Calculated properties

the reaction Mo(C₆H₆)(CO)₃* → Mo(cyclo[CCHCHCHCHCH])(CO)₃* + H* on the (110) surface of Mo precovered with 9.1 NH per square nanometre (1.75 nm² cell) was studied in optB88-vdW//rev-vdW-DF2 (remark: the same calculation in rev-vdW-DF2 missed its lab check on clean surfaces' barriers; the barrier may be too high, as the path starts above the reactants' lowest state; counts from the reactant's rearranged layer; the top may be too high, as its layer is in a higher form than the reactant's; it binds differently on the clean surface), where its transition-state energy relative to that on the clean surface, both referenced to the gas phase equals 1.86 eV. Within rev-vdW-DF2, the reaction Ru(CH2CHCH2)2(cod)* → Ru(CH2CHCH2)2* + cod* on Ru(0001) precovered with 7.5 NH per nm² (1.59 nm² cell, cod: 1,5-cyclooctadiene) (remark: this method missed its lab check on clean surfaces' barriers; the layer has a lower arrangement that the search missed; it binds differently on the clean surface; the clean surface's value is doubtful) is found to have a transition-state energy relative to that on the clean surface, both referenced to the gas phase of 1.46 eV. Within r2SCAN+rVV10//rev-vdW-DF2, the reaction N2H4* → 2 NH2* on Ir(111) precovered with 7.8 Cl per nm² (1.03 nm² cell) (remark: the same calculation in rev-vdW-DF2 missed its lab check on clean surfaces' barriers; the search may have missed a lower arrangement of the layer; the saddle is mainly another motion than the bond's breaking) is found to have a transition-state energy relative to that on the clean surface, both referenced to the gas phase of 0.44 eV. the dissociation of adsorbed CH₃CH(CH₃)OH into adsorbed CH₃C(CH₃)OH and H on Rh(111) at an EtCp precoverage of 1.9 nm⁻² (1.57 nm² cell) was studied in RPBE//rev-vdW-DF2 (remark: it binds differently on the clean surface; the clean surface's cell may differ in width), where its transition-state energy relative to that on the clean surface, both referenced to the gas phase equals -0.18 eV.